DFT results

Task: estimate the LDA on r2SCAN+rVV10 geometries result for an unsupported (101) nanosheet comprising 6 cationic layers of orthorhombic Pca21-Hf0.5Zr0.5O2 (c-axis polarization, alternating hafnium and zirconium planes, uncovered surfaces) (remark: not checked against measurements; it may have no barrier to the lower form; only metastable).
Answer: vacuum level of the positively polarized surface relative to the negatively polarized surface -0.81 eV